Simulation summary

Calculations on Hf4N4Sc (No. 87) with DFT-PBEsol (remark: without LO-TO splitting) yield a maximum zone-center phonon frequency (no LO-TO splitting) of 563 cm-1.
Calculations on Hf5NbRu4 (No. 123) with PET-OMAD-S (machine-learned potential) (remark: without LO-TO splitting) yield a maximum zone-center phonon frequency (no LO-TO splitting) of 217 cm-1.
With SevenNet-0 (machine-learned potential), we obtain for Pd8PtZn2 (No. 12) (remark: without LO-TO splitting) a maximum zone-center phonon frequency (no LO-TO splitting) of 168 cm-1.
With PET-OMAD-S (machine-learned potential), we obtain for Br6Tl2W (No. 87) (remark: without LO-TO splitting) a maximum zone-center phonon frequency (no LO-TO splitting) of 215 cm-1.
With PET-OMAD-S+D3(BJ) (machine-learned potential), we obtain for BiScTe3 (No. 160) (remark: without LO-TO splitting) a maximum zone-center phonon frequency (no LO-TO splitting) of 247 cm-1.
Calculations on CoH6KRb2 (No. 225) with DFT-PBEsol (remark: without LO-TO splitting) yield a maximum zone-center phonon frequency (no LO-TO splitting) of 1808 cm-1.
With PET-OMat-S (machine-learned potential), we obtain for YMnC2 (P63/mmc) (remark: without LO-TO splitting) a maximum zone-center phonon frequency (no LO-TO splitting) of 876 cm-1.
Calculations on Sr2CaGa2Ge2 (Immm) with PET-OMat-S (machine-learned potential) (remark: without LO-TO splitting) yield a maximum zone-center phonon frequency (no LO-TO splitting) of 261 cm-1.
Calculations on Bi2GaHf3Zr3 (No. 189) with DFT-PBEsol (remark: without LO-TO splitting) yield a maximum zone-center phonon frequency (no LO-TO splitting) of 270 cm-1.
With PET-OMat-S (machine-learned potential), we obtain for AgCuSb (No. 129) (remark: without LO-TO splitting) a maximum zone-center phonon frequency (no LO-TO splitting) of 163 cm-1.
With DFT-PBEsol, we obtain for MoNiP2Sr (No. 119) (remark: without LO-TO splitting) a maximum zone-center phonon frequency (no LO-TO splitting) of 420 cm-1.
With DFT-r2SCAN, we obtain for Al7In6 (No. 166) (remark: without LO-TO splitting) a maximum zone-center phonon frequency (no LO-TO splitting) of 336 cm-1.
With PET-MAD-S 1.6 (machine-learned potential), we obtain for P2Ru4Y (No. 136) (remark: without LO-TO splitting) a maximum zone-center phonon frequency (no LO-TO splitting) of 367 cm-1.
Calculations on InPd2RhSn2Y3 (No. 38) with DFT-PBEsol (remark: without LO-TO splitting) yield a maximum zone-center phonon frequency (no LO-TO splitting) of 187 cm-1.
Calculations on In2NbSe6Ta2 (No. 155) with MACE-MPA-0 (machine-learned potential) (remark: without LO-TO splitting) yield a maximum zone-center phonon frequency (no LO-TO splitting) of 253 cm-1.
With DFT-PBEsol, we obtain for Cd2MgS5Zn2 (No. 44) (remark: without LO-TO splitting) a maximum zone-center phonon frequency (no LO-TO splitting) of 384 cm-1.
Calculations on CaSe4Y2 (No. 74) with PET-OMAD-S (machine-learned potential) (remark: without LO-TO splitting) yield a maximum zone-center phonon frequency (no LO-TO splitting) of 230 cm-1.
Calculations on Sc4RuAg3 (P4/mmm) with PET-MAD-S 1.6 (machine-learned potential) (remark: without LO-TO splitting) yield a maximum zone-center phonon frequency (no LO-TO splitting) of 282 cm-1.
With EAM (force field), we obtain for Co3NiPd3 (No. 160) (remark: without LO-TO splitting) a maximum zone-center phonon frequency (no LO-TO splitting) of 293 cm-1.
Calculations on PdRh2Si2 (No. 127) with DFT-PBEsol (remark: without LO-TO splitting) yield a maximum zone-center phonon frequency (no LO-TO splitting) of 462 cm-1.
Calculations on InRu4Sc5 (No. 123) with PET-MAD-S 1.6 (machine-learned potential) (remark: without LO-TO splitting) yield a maximum zone-center phonon frequency (no LO-TO splitting) of 310 cm-1.
With PET-MAD-S 1.6 (machine-learned potential), we obtain for TiV2 (No. 139) (remark: without LO-TO splitting) a maximum zone-center phonon frequency (no LO-TO splitting) of 236 cm-1.
Calculations on GeSbV (No. 129) with DFT-PBEsol (remark: without LO-TO splitting) yield a maximum zone-center phonon frequency (no LO-TO splitting) of 303 cm-1.
Calculations on GaLa3O (No. 123) with DFT-PBEsol (remark: without LO-TO splitting) yield a maximum zone-center phonon frequency (no LO-TO splitting) of 373 cm-1.